First-principles data

We ran r2SCAN on the (110) surface of Nb5Te4 in I4/m (7.3 Å film) and found that its mean distance to the nearest neighbour is 2.791 Å, its distance between the film's outermost nuclei is 5.299 Å and its shortest distance between two atoms is 2.678 Å.

We ran r2SCAN on Sc3HfC2Sb2 (11-20) in P3m1 (5.1 Å film) and found that its mean distance to the nearest neighbour is 2.338 Å, its distance between the film's outermost nuclei is 4.223 Å and its shortest distance between two atoms is 2.091 Å.

When a 2D sheet of InSbSe3 in P3m1 (2 layers) is calculated with HSE06+D3, the mean distance to the nearest neighbour is 2.749 Å, the height between the outermost atoms is 16.20 Å and the mean spacing of the layers is 9.696 Å.

When Pd4Ge (100) in Cmmm (4.0 Å film) is calculated with r2SCAN, the mean distance to the nearest neighbour is 2.448 Å, the distance between the film's outermost nuclei is 2.052 Å and the shortest distance between two atoms is 2.443 Å.

When a (101)-cut slab of Sr3Co2O4Cl2 (about 8 Å thick, with Fe for the outermost Co) is calculated with PBEsol, the mean distance to the nearest neighbour is 2.255 Å, the height between the outermost atoms is 7.557 Å and the distance from a replaced site to the nearest atom of the rest of the film is 1.874 Å.

We ran r2SCAN on LaCoGeN (100) in P4/nmm (3.8 Å film) and found that its mean distance to the nearest neighbour is 2.145 Å, its distance between the film's outermost nuclei is 2.522 Å and its shortest distance between two atoms is 1.958 Å.

When the (100) surface of YMn2Si2 in I4/mmm (7.7 Å film) is calculated with PBEsol, the mean distance to the nearest neighbour is 2.444 Å, the distance between the film's outermost nuclei is 5.880 Å and the shortest distance between two atoms is 2.301 Å.

When Ca3AuSn3Ge2 (10-10) in P-62m (19.6 Å film) is calculated with r2SCAN, the mean distance to the nearest neighbour is 2.908 Å, the distance between the film's outermost nuclei is 18.04 Å and the shortest distance between two atoms is 2.760 Å.

We ran PBEsol on cobalt (0001) in P6/mmm (10.4 Å film) and found that its mean distance to the nearest neighbour is 2.264 Å, its distance between the film's outermost nuclei is 9.255 Å and its shortest distance between two atoms is 2.253 Å.

We ran r2SCAN on the (100) surface of ScNbSi in I4/mmm (7.7 Å film) and found that its mean distance to the nearest neighbour is 2.693 Å, its distance between the film's outermost nuclei is 5.840 Å and its shortest distance between two atoms is 2.640 Å.

When LaPdZnGe2 (100) in I-4m2 (8.4 Å film) is calculated with r2SCAN, the mean distance to the nearest neighbour is 2.627 Å, the distance between the film's outermost nuclei is 6.880 Å and the shortest distance between two atoms is 2.451 Å.

When CePd2In (10-10) in P6_3/mmc (4.0 Å film) is calculated with PBEsol, the mean distance to the nearest neighbour is 2.670 Å, the distance between the film's outermost nuclei is 2.326 Å and the shortest distance between two atoms is 2.658 Å.

When Ni2AuAgSn4 (010) in C2/m (8.2 Å film) is calculated with r2SCAN, the mean distance to the nearest neighbour is 2.581 Å, the distance between the film's outermost nuclei is 6.299 Å and the shortest distance between two atoms is 2.527 Å.

We ran PBEsol on a (110)-cut slab of Pd2InAl (about 9 Å thick, with Zn for the outermost Al) and found that its mean distance to the nearest neighbour is 2.600 Å, its height between the outermost atoms is 6.876 Å and its distance from a replaced site to the nearest atom of the rest of the film is 2.653 Å.

We ran r2SCAN on Ga5PAs3Sb (11-20) in R3m (4.0 Å film) and found that its mean distance to the nearest neighbour is 2.386 Å, its distance between the film's outermost nuclei is 3.006 Å and its shortest distance between two atoms is 2.286 Å.

When CuIn2Se3Cl (010) in Cm (10.2 Å film) is calculated with r2SCAN, the mean distance to the nearest neighbour is 2.454 Å, the distance between the film's outermost nuclei is 9.338 Å and the shortest distance between two atoms is 2.323 Å.